At the the Bethe-Salpeter equation for an X-ray absorption spectrum (on r²SCAN's bands) level, CsHfF₅ in P4/mmm (element: F, site: F1) shows a cross-section at the first peak of the F K edge by the Bethe-Salpeter equation of 2.004 Mb.